When a neutral Sb monovacancy (V(Sb)) (site 4 of 4) in gallium aluminum antimonide GaAl5Sb6 [Pmm2, No. 25] (48-atom simulation cell) is calculated with HSE06 hybrid DFT (remark: doubtful: a missing or small moment may come from starting with too little spin, or none), the theoretical widest gap near the Fermi level is 0.368 eV and the theoretical gap between filled and empty levels is 0.000 eV.
When the calcium lanthanum titanium oxide CaLaTi2O6 [R32, No. 155] is calculated with DFT-LDA, the density of states within about 0.4 eV of the Fermi level is 0.275 states/eV per atom.
When an Al atom occupying a B lattice site (Al(B)) in platinum boride Pt3B [P6322, No. 182] (1 out of 6) is calculated with DFT (PBEsol) (remark: doubtful), the substitution energy is 1.41 eV.
We ran rev-vdW-DF2 on a (100) slab of Pd-Au-Sn compound Pd4Au3Sn [I4/mmm, No. 139] (thickness t = 8.4 Å) and found that its theoretical band gap is 0.00 eV.
When a neutral I monovacancy (V(I)) in a sheet of yttrium indium iodide YInI6 (32-atom simulation cell) is calculated with r²SCAN+D3(BJ), the net spin moment of the cell is 1 μB and the largest spin moment on one atom is 0.321 μB.
We ran r2SCAN meta-GGA on an Al3As2InP2(11-20) slab [R3m, No. 160] (thickness t = 6.0 Å) and found that its ionization potential is 5.65 eV.
When a Sn atom occupying a Te lattice site (Sn(Te)) in kotulskite (PdTe) [P63/mmc, No. 194] (1 out of 16) is calculated with r2SCAN meta-GGA, the density of states within about 0.4 eV of the Fermi level is 0.502 states/eV per atom.
We ran vdW-DF3-opt1 on Cl substituting for F (site 1 of 2) in In2TiF6 [C2/m] (1 in 18) (remark: doubtful: it includes the strain energy of another functional's geometry) and found that its substitution energy is 2.29 eV.
We ran HSEsol on Zr2AgAl [P4/mmm] and found that its density of states within about 0.4 eV of the Fermi level is 0.647 states/eV per atom.
When a (10-10) slab of lithium cerium antimonide Li3CeSb2 [P-3m1, No. 164] (thickness t = 15.7 Å) is calculated with DFT (PBEsol), the work function is 3.52 eV.
We ran DFT (PBEsol) on a Co atom occupying a Fe lattice site (Co(Fe)) in chromium iron aluminum carbide CrFe2AlC [P4/mmm, No. 123] (1 out of 12) and found that its density of states within about 0.4 eV of the Fermi level is 0.859 states/eV per atom, its spin polarisation near the Fermi level is -11.51 %, its net spin moment of the cell is 15.62 μB and its largest spin moment on one atom is 1.093 μB.
We ran DFT-LDA on a (10-10) slab of Sr-Mg-Ag-Sn compound SrMg2Ag2Sn2 [R-3m, No. 166] (thickness t = 5.4 Å) and found that its theoretical band gap is 0.00 eV.
When a Ga atom occupying an In lattice site (Ga(In)) (5-fold site) in Ca-Ag-In compound CaAg2In2 [Fmmm, No. 69] (1 out of 12) is calculated with r2SCAN meta-GGA, the density of states within about 0.4 eV of the Fermi level is 0.417 states/eV per atom.
When C19Li10O20P [Cm, No. 8] is calculated with HSE06 hybrid DFT, the theoretical widest gap near the Fermi level is 1.876 eV, the theoretical gap between filled and empty levels is 1.876 eV and the largest spin moment on one atom is 0.125 μB.
We ran BEEF-vdW on a 2D sheet of InSbTe3 [Pnma, No. 62] (number of layers: 3) and found that its theoretical smallest direct gap is 0.824 eV.
We ran AM05 on a Cl atom occupying an O lattice site (Cl(O)) (next to 1 Ge) in melilite-type Ba2Ge2MgO7 (1 out of 14) and found that its net spin moment of the cell is 0.972 μB and its largest spin moment on one atom is 0.259 μB.